{"formula": "Er3Si5 on GaSb(001)", "xc": "r²SCAN", "interface energy [J/m²]": 0.439}
{"formula": "InP(100)/TaC interface", "xc": "r²SCAN", "interface energy [J/m²]": 1.09}
{"formula": "CdSe(10-10)/W interface", "xc": "r²SCAN", "interface energy [J/m²]": 1.63}
{"formula": "TaB2 on CdS(0001)", "xc": "r²SCAN", "interface energy [J/m²]": 0.180}
{"formula": "ScSi on Cd2SeTe(001)", "xc": "r²SCAN", "interface energy [J/m²]": -0.335}
{"formula": "GaSb(110)/Ga interface", "xc": "r²SCAN", "interface energy [J/m²]": 0.570}
{"formula": "PdIn on ZnTe(110)", "xc": "r²SCAN", "interface energy [J/m²]": 0.879}
{"formula": "Mg on BeTe(001)", "xc": "r²SCAN", "interface energy [J/m²]": -0.505}
{"formula": "HfSi on Ga2AsSb(001)", "xc": "r²SCAN", "interface energy [J/m²]": 0.658}
{"formula": "ZrGe on Ge(110)", "xc": "r²SCAN", "interface energy [J/m²]": 1.16}
{"formula": "BAs(110)/ZrSi interface", "xc": "r²SCAN", "interface energy [J/m²]": 0.966}
{"formula": "AlAs(001)/Zr interface", "xc": "r²SCAN", "interface energy [J/m²]": -1.30}